With r2SCAN, we obtain for F substituting for N in rock-salt MnN (space group Fm-3m) (1 in 16) (remark: not the ground state) a ΔE_sub of -2.00 eV. Calculations on silicon incorporated on the carbon sublattice (Si_C) (site 2 of 2) in Zr5C4N (space group C2/m, No. 12) (substituted fraction x = 1/12) with r2SCAN yield a ΔE_sub of 2.84 eV. With r2SCAN, we obtain for vanadium incorporated on the palladium sublattice (site 2 of 2) in alpha-NbPd3 (substituted fraction x = 1/27) a ΔE_sub of 0.99 eV. Calculations on rhodium incorporated on the iridium sublattice (Rh_Ir) in LaIr2CoAl4 (space group R-3m, No. 166) (substituted fraction x = 1/8) with PET-OMat-S (machine-learned potential) yield a ΔE_sub of -0.02 eV. Calculations on iodine incorporated on the selenium sublattice (I_Se) (site 2 of 3) in Ga8Te4Se3S (space group P1, No. 1) (substituted fraction x = 1/6) with rVV10 (remark: doubtful) yield a ΔE_sub of 0.63 eV. With PBEsol, we obtain for mercury incorporated on the gallium sublattice (Hg_Ga) in ordered In0.6Ga0.4Te (space group C2/m, No. 12) (substituted fraction x = 1/6) a ΔE_sub of 0.11 eV. Calculations on tin incorporated on the gallium sublattice (Sn_Ga) in BaAu2GaGe (space group Cmme, No. 67) (substituted fraction x = 1/6) with SG4 (remark: doubtful: it includes the strain energy of another functional's geometry) yield a ΔE_sub of -0.13 eV. Calculations on mercury incorporated on the gallium sublattice (Hg_Ga) (site 1 of 5) in InGa5P2As4 (space group Pmm2, No. 25) (substituted fraction x = 1/10) with PET-OMat-S (machine-learned potential) yield a ΔE_sub of 1.47 eV. With MACE-MPA-0 (machine-learned potential), we obtain for nickel incorporated on the gold sublattice (Ni_Au) in AuCu (space group R-3m, No. 166) (substituted fraction x = 1/16) a ΔE_sub of 0.08 eV. With r2SCAN, we obtain for fluorine incorporated on the oxygen sublattice (F_O) in NiTeO2 (space group R-3m, No. 166) (substituted fraction x = 1/16) (remark: doubtful) a ΔE_sub of -1.63 eV. With r2SCAN, we obtain for tantalum incorporated on the chromium sublattice (Ta_Cr) in chromium(V) fluoride (space group Pbcm, No. 57) (substituted fraction x = 1/4) (remark: doubtful: it includes the strain energy of another functional's geometry) a ΔE_sub of -6.26 eV. Calculations on chlorine incorporated on the oxygen sublattice (Cl_O) in Ba3NiN2O (space group P4/mmm, No. 123) (substituted fraction x = 1/4) with r2SCAN yield a ΔE_sub of 1.46 eV. With TM, we obtain for scandium incorporated on the tin sublattice (Sc_Sn) in copper zinc tin sulphide (space group I-4, No. 82) (substituted fraction x = 1/4) (remark: doubtful: it includes the strain energy of another functional's geometry) a ΔE_sub of -2.61 eV. Calculations on Na substituting for Li in layered LiRhO2 (space group R-3m) (1 in 13) with PBEsol yield a ΔE_sub of 0.64 eV. With BEEF-vdW, we obtain for germanium incorporated on the tin sublattice (Ge_Sn) in orthorhombic dicadmium stannate (substituted fraction x = 1/4) (remark: doubtful: it includes the strain energy of another functional's geometry) a ΔE_sub of 0.42 eV. Calculations on lead incorporated on the iron sublattice (Pb_Fe) (site 2 of 2) in triiron tetraoxide (space group Amm2, No. 38) (substituted fraction x = 1/18) with r2SCAN yield a ΔE_sub of 2.84 eV. Calculations on Si substituting for Ga in GaAl2AsSb2 (space group I-4m2) (1 in 5) with SevenNet-0 (machine-learned potential) yield a ΔE_sub of 0.77 eV. With PBEsol, we obtain for N substituting for O in Hg5O4Cl2 (space group Ibam) (1 in 16) a ΔE_sub of 3.38 eV. With r2SCAN, we obtain for phosphorus incorporated on the selenium sublattice (P_Se) in MgAl2Se4 (space group I-42m, No. 121) (substituted fraction x = 1/20) a ΔE_sub of 2.03 eV. With r2SCAN, we obtain for Pt substituting for Cu in AgCu2O4 (space group C2/c) (1 in 8) a ΔE_sub of -0.05 eV. With PBEsol, we obtain for cadmium incorporated on the sodium sublattice (Cd_Na) (7-fold site) in Na2PdS2 (space group Cmc21, No. 36) (substituted fraction x = 1/12) a ΔE_sub of 1.56 eV. With MACE-MPA-0 (machine-learned potential), we obtain for Br substituting for S (site 1 of 2) in 4H-ZnS (space group P63mc) (1 in 16) a ΔE_sub of 0.41 eV. Calculations on mercury incorporated on the indium sublattice (Hg_In) (next to 2 N) in In5NAs4 (space group Imm2, No. 44) (substituted fraction x = 1/15) with r²SCAN+rVV10 (remark: doubtful: it includes the strain energy of another functional's geometry) yield a ΔE_sub of 1.53 eV. Calculations on titanium incorporated on the calcium sublattice (Ti_Ca) in cubic inverse perovskite Ca3GeO (substituted fraction x = 1/24) with mBEEF (remark: doubtful: it includes the strain energy of another functional's geometry) yield a ΔE_sub of 1.93 eV.